DFT results

RhPdAl2 (P4/mmm) by r2SCAN -> CIELAB lightness L* 74, colour parameter a* 1, CIELAB b* 18, CIE 1976 a,b chroma 18
Sr2Zn3Al4Ge (P-4m2) by r2SCAN -> CIELAB lightness L* 79, colour parameter a* 3, CIELAB b* -1, CIE 1976 a,b chroma 3
Y6AlS5 (C2/m) by r2SCAN -> CIELAB lightness L* 68, colour parameter a* 1, CIELAB b* 5, CIE 1976 a,b chroma 5
NbNiIn (I4mm) by r2SCAN -> CIELAB lightness L* 78, colour parameter a* -3, CIELAB b* 3, CIE 1976 a,b chroma 5
ZrPdCuGa (F-43m) by r2SCAN -> CIELAB lightness L* 72, colour parameter a* 6, CIELAB b* 0.00, CIE 1976 a,b chroma 6
YCo3Ge2 (P6/mmm) by r2SCAN -> CIELAB lightness L* 73, colour parameter a* 2, CIELAB b* 1, CIE 1976 a,b chroma 2
BaIrP (P2_13) by r2SCAN -> CIELAB lightness L* 73, colour parameter a* -8, CIELAB b* -5, CIE 1976 a,b chroma 9
MgZrRhPt (F-43m) by r2SCAN -> CIELAB lightness L* 69, colour parameter a* 0.00, CIELAB b* -1, CIE 1976 a,b chroma 1
ZrRuRhPt (Pmmm) by r2SCAN -> CIELAB lightness L* 77, colour parameter a* 2, CIELAB b* -4, CIE 1976 a,b chroma 4
CaPt5 (P6/mmm) by r2SCAN -> CIELAB lightness L* 84, colour parameter a* 0.00, CIELAB b* 4, CIE 1976 a,b chroma 4
Mg6Zn2Sn (Immm) by r2SCAN -> CIELAB lightness L* 91, colour parameter a* 0.00, CIELAB b* -1, CIE 1976 a,b chroma 1
Y2Mg2Cu (Ibam) by r2SCAN -> CIELAB lightness L* 84, colour parameter a* 0.00, CIELAB b* 3, CIE 1976 a,b chroma 3
HfRhSi2 (Cmcm) by r2SCAN -> CIELAB lightness L* 76, colour parameter a* -1, CIELAB b* 3, CIE 1976 a,b chroma 3
SrNi2As2 (P4/nmm) by r2SCAN -> CIELAB lightness L* 72, colour parameter a* 1, CIELAB b* 23, CIE 1976 a,b chroma 23
TiRh6Al5 (Cmmm) by r2SCAN -> CIELAB lightness L* 71, colour parameter a* 1, CIELAB b* -5, CIE 1976 a,b chroma 5
HfZrNiSi2 (C2/m) by r2SCAN -> CIELAB lightness L* 75, colour parameter a* 1, CIELAB b* 5, CIE 1976 a,b chroma 5
Y3Mg3Pt2Au (P-62m) by r2SCAN -> CIELAB lightness L* 82, colour parameter a* -7, CIELAB b* 5, CIE 1976 a,b chroma 8
Y4PS3 (Cmmm) by r2SCAN -> CIELAB lightness L* 72, colour parameter a* 25, CIELAB b* 64, CIE 1976 a,b chroma 68
Sr2Au4Zn3In (P-4m2) by r2SCAN -> CIELAB lightness L* 88, colour parameter a* 0.00, CIELAB b* 0.00, CIE 1976 a,b chroma 1
La3Ni2Al3 (Cmcm) by r2SCAN -> CIELAB lightness L* 81, colour parameter a* -1, CIELAB b* 2, CIE 1976 a,b chroma 3
NiIrTe4 (P2/m) by r²SCAN+rVV10 -> CIELAB lightness L* 79, colour parameter a* 1, CIELAB b* 7, CIE 1976 a,b chroma 7
Ce2RhIr (P21/m) by r2SCAN -> CIELAB lightness L* 80, colour parameter a* -1, CIELAB b* -1, CIE 1976 a,b chroma 1
Pd8As (I4/mmm) by r2SCAN -> CIELAB lightness L* 87, colour parameter a* 0.00, CIELAB b* 5, CIE 1976 a,b chroma 5
La2Pt3Zn6 (P-62m) by r2SCAN -> CIELAB lightness L* 82, colour parameter a* 1, CIELAB b* 7, CIE 1976 a,b chroma 7
ScRuIrSi (F-43m) by r2SCAN -> CIELAB lightness L* 77, colour parameter a* -5, CIELAB b* 10, CIE 1976 a,b chroma 11
Ba3AgGa2 (Cmmm) by r2SCAN -> CIELAB lightness L* 80, colour parameter a* 2, CIELAB b* 3, CIE 1976 a,b chroma 4
AgPoF6 (Fm-3m) by r2SCAN -> CIELAB lightness L* 43, colour parameter a* 52, CIELAB b* 69, CIE 1976 a,b chroma 87
LaPd4Pt2 (I4/mmm) by r2SCAN -> CIELAB lightness L* 78, colour parameter a* 1, CIELAB b* 1, CIE 1976 a,b chroma 2
Y4GaPTe2 (P2/m) by r²SCAN+rVV10 -> CIELAB lightness L* 62, colour parameter a* 1, CIELAB b* -2, CIE 1976 a,b chroma 2
Zr2NbSn (P4/mmm) by r2SCAN -> CIELAB lightness L* 78, colour parameter a* -2, CIELAB b* -1, CIE 1976 a,b chroma 2
BaMg (Imma) by r2SCAN -> CIELAB lightness L* 77, colour parameter a* 3, CIELAB b* -4, CIE 1976 a,b chroma 5
LaPdAg (Pmma) by r2SCAN -> CIELAB lightness L* 72, colour parameter a* -2, CIELAB b* -3, CIE 1976 a,b chroma 4